First-principles data

Experiment gives GeMnPd2 (Fm-3m) a saturation moment per atom of 0.8 μB (L2_1, additional phase present). DFT-r2SCAN predicts that Heusler GeMnPd2 has a maximum magnetic moment on an individual atom of 4.11 Bohr magnetons, a magnetic polarization J of 0.85 T, a magnitude of the spin polarisation P at the Fermi energy of 6 % and a min(E_non-FM) − EFM of 29 meV per magnetic atom.

DFT-r2SCAN gives YRu2 (Fd-3m) (remark: the magnetic order is undecided) a maximum magnetic moment on an individual atom of 0.24 Bohr magnetons, a magnetic polarization J of 0.08 T, a magnitude of the spin polarisation P at the Fermi energy of 42 % and a min(E_non-FM) − EFM of 4 meV per magnetic atom.

DFT-r2SCAN predicts that AsRhV (#189) has a maximum magnetic moment on an individual atom of 2.00 Bohr magnetons, a magnetic polarization J of 0.00 T, a magnitude of the spin polarisation P at the Fermi energy of 0.0 % and a min(E_non-FM) − EFM of -124 meV per magnetic atom.

r²SCAN+D4 predicts that BiClO2Zn (#129) has a maximum magnetic moment on an individual atom of 0.05 Bohr magnetons, a magnetic polarization J of 0.01 T and a magnitude of the spin polarisation P at the Fermi energy of 66 %.

r²SCAN+U gives FeMn2NbO6 (#146) a maximum magnetic moment on an individual atom of 4.18 Bohr magnetons, a magnetic polarization J of 0.00 T and a min(E_non-FM) − EFM of -70 meV per magnetic atom.

DFT-r2SCAN predicts that MnRuAs (P-62m) has a maximum magnetic moment on an individual atom of 3.90 Bohr magnetons, a magnitude of the spin polarisation P at the Fermi energy of 50 % and a min(E_non-FM) − EFM of 37 meV per magnetic atom.

Measurements on GdRu2 (P63/mmc) find a saturation moment per atom of 2.1 μB (MgZn2 type, 0 K). DFT-r2SCAN predicts that C14 GdRu2 has a maximum magnetic moment on an individual atom of 7.18 Bohr magnetons, a magnetic polarization J of 1.36 T and a magnitude of the spin polarisation P at the Fermi energy of 7 %.

DFT-r2SCAN gives GeMgPr (#129) (remark: 4f moments left out) a maximum magnetic moment on an individual atom of 0.30 Bohr magnetons, a magnetic polarization J of 0.13 T, a magnitude of the spin polarisation P at the Fermi energy of 15 % and a min(E_non-FM) − EFM of 21.4 meV per magnetic atom.

DFT-r2SCAN gives InNiY2 (#63) a maximum magnetic moment on an individual atom of 0.36 Bohr magnetons, a magnetic polarization J of 0.00 T, a magnitude of the spin polarisation P at the Fermi energy of 0.0 % and a min(E_non-FM) − EFM of -4 meV per magnetic atom.

DFT-r2SCAN predicts that Al2GdLaO6 (#155) (remark: the magnetic order is undecided) has a maximum magnetic moment on an individual atom of 6.88 Bohr magnetons, a magnetic polarization J of 0.77 T and a min(E_non-FM) − EFM of 0.0 meV per magnetic atom.

r²SCAN+rVV10 predicts that AcS (#187) has a maximum magnetic moment on an individual atom of 0.19 Bohr magnetons, a magnetic polarization J of 0.00 T, a magnitude of the spin polarisation P at the Fermi energy of 0.0 % and a min(E_non-FM) − EFM of -14 meV per magnetic atom.

DFT-r2SCAN gives GeNpS (#59) (remark: the magnetic order is undecided) a maximum magnetic moment on an individual atom of 3.50 Bohr magnetons, a magnetic polarization J of 0.00 T, a magnitude of the spin polarisation P at the Fermi energy of 0.0 % and a min(E_non-FM) − EFM of -2 meV per magnetic atom.